r²SCAN+rVV10 gives Cs₈As₂Te (#71) a number of 5p electrons per cesium atom in filled states of 5.9, an occupied Cs 5p band center relative to the valence band maximum of -10.13 eV, a number of 4s electrons per arsenic atom in filled states of 1.8, an occupied As 4s band center relative to the valence band maximum of -8.29 eV, a number of 4p electrons per arsenic atom in filled states of 4.8 and an occupied As 4p band center relative to the valence band maximum of -0.34 eV. r²SCAN predicts that RhLa₄Si₃ (#25) has a number of 5d electrons per lanthanum atom in filled states of 2.2, a lanthanum 5d band centre (filled states only, Fermi level at zero) of -1.93 eV, a number of 4f electrons per lanthanum atom in filled states of 0.2, a lanthanum 4f band centre (filled states only, Fermi level at zero) of -1.59 eV, a number of 4d electrons per rhodium atom in filled states of 8.3 and a rhodium 4d band centre (filled states only, Fermi level at zero) of -2.59 eV. r²SCAN predicts that Zn₄La₅Ge (#123) has a number of 4s electrons per germanium atom in filled states of 1.3, a germanium 4s band centre (filled states only, Fermi level at zero) of -7.93 eV, a number of 4p electrons per germanium atom in filled states of 2.8 and a germanium 4p band centre (filled states only, Fermi level at zero) of -1.67 eV. r²SCAN gives In₂K₂GeO₆ (#12) a number of 4s electrons per germanium atom in filled states of 0.7, an occupied Ge 4s band center relative to the valence band maximum of -6.67 eV, a number of 4p electrons per germanium atom in filled states of 1.0, an occupied Ge 4p band center relative to the valence band maximum of -3.63 eV, a number of 2p electrons per oxygen atom in filled states of 5.0 and an occupied O 2p band center relative to the valence band maximum of -1.85 eV. r²SCAN predicts that AgSr₃ (#123) has a number of 4d electrons per silver atom in filled states of 9.9 and a silver 4d band centre (filled states only, Fermi level at zero) of -4.85 eV. r²SCAN gives BaGa2Al (Pnma) a number of 3p electrons per aluminum atom in filled states of 2.1 and an aluminum 3p band centre (filled states only, Fermi level at zero) of -3.24 eV. r²SCAN gives Ir₄CaGe₂ (#136) a number of 5d electrons per iridium atom in filled states of 8.0, an iridium 5d band centre (filled states only, Fermi level at zero) of -3.22 eV, a number of 4s electrons per germanium atom in filled states of 1.4, a germanium 4s band centre (filled states only, Fermi level at zero) of -9.85 eV, a number of 4p electrons per germanium atom in filled states of 3.0 and a germanium 4p band centre (filled states only, Fermi level at zero) of -4.28 eV. r²SCAN predicts that IrTlPbH6 (P3m1) has a number of 6s electrons per lead atom in filled states of 1.9, an occupied Pb 6s band center relative to the valence band maximum of -6.39 eV, a number of 6p electrons per lead atom in filled states of 1.6, an occupied Pb 6p band center relative to the valence band maximum of -2.95 eV, a number of 1s electrons per hydrogen atom in filled states of 1.1 and an occupied H 1s band center relative to the valence band maximum of -3.21 eV. r²SCAN gives Sn₄GaPt₃La₂ (#115) a number of 4s electrons per gallium atom in filled states of 1.2, a gallium 4s band centre (filled states only, Fermi level at zero) of -6.61 eV, a number of 4p electrons per gallium atom in filled states of 2.1, a gallium 4p band centre (filled states only, Fermi level at zero) of -3.95 eV, a number of 5s electrons per tin atom in filled states of 1.3 and a tin 5s band centre (filled states only, Fermi level at zero) of -8.03 eV. r²SCAN gives OsLu₂Ba₃O₉ (#164) a number of 5p electrons per barium atom in filled states of 5.9, a barium 5p band centre (filled states only, Fermi level at zero) of -11.93 eV, a number of 5d electrons per lutetium atom in filled states of 1.3, a lutetium 5d band centre (filled states only, Fermi level at zero) of -3.20 eV, a number of 4f electrons per lutetium atom in filled states of 14 and a lutetium 4f band centre (filled states only, Fermi level at zero) of -2.24 eV. r²SCAN gives Ag₃Ba₄Te (#6) a number of 5p electrons per tellurium atom in filled states of 5.4 and a tellurium 5p band centre (filled states only, Fermi level at zero) of -3.35 eV. r²SCAN predicts that PtRhNiHf (#47) has a number of 5d electrons per hafnium atom in filled states of 3.0, a hafnium 5d band centre (filled states only, Fermi level at zero) of -3.38 eV, a number of 3d electrons per nickel atom in filled states of 8.8, a nickel 3d band centre (filled states only, Fermi level at zero) of -1.81 eV, a number of 4d electrons per rhodium atom in filled states of 8.3 and a rhodium 4d band centre (filled states only, Fermi level at zero) of -2.74 eV. r²SCAN predicts that FeMgSc₂ (#123) has a number of 3d electrons per scandium atom in filled states of 2.0, a scandium 3d band centre (filled states only, Fermi level at zero) of -1.32 eV, a number of 3d electrons per iron atom in filled states of 6.9 and an iron 3d band centre (filled states only, Fermi level at zero) of -1.80 eV. r²SCAN+U gives NpInCaCl₆ (#163) a number of 5s electrons per indium atom in filled states of 2.0, an occupied In 5s band center relative to the valence band maximum of -2.33 eV, a number of 5p electrons per indium atom in filled states of 0.6, a number of 6d electrons per neptunium atom in filled states of 1.6, a number of 5f electrons per neptunium atom in filled states of 4.2 and an occupied Np 5f band center relative to the valence band maximum of -0.24 eV. r²SCAN gives AuAgLa₄N (#63) a number of 5d electrons per gold atom in filled states of 9.5, a gold 5d band centre (filled states only, Fermi level at zero) of -4.77 eV, a number of 2p electrons per nitrogen atom in filled states of 3.9 and a nitrogen 2p band centre (filled states only, Fermi level at zero) of -2.96 eV. r²SCAN predicts that Zn₃Mn₄Y₂C₃ (#15) has a number of 2p electrons per carbon atom in filled states of 3.4 and a carbon 2p band centre (filled states only, Fermi level at zero) of -3.72 eV.